Calculated properties

| formula | symmetry | functional | remark | result |
|---|---|---|---|---|
| CaTiO$_{2}$Se | P3m1, No. 156 | r2SCAN | doubtful | conduction-band effective mass 1.90 mₑ |
| magnesium zinc oxide MgZn$_{2}$O$_{3}$ | C222$_{1}$, No. 20 | rigid-ion Morse (force field) | - | total energy with respect to the I-4m2-ordered phase -0.446 meV atom⁻¹ |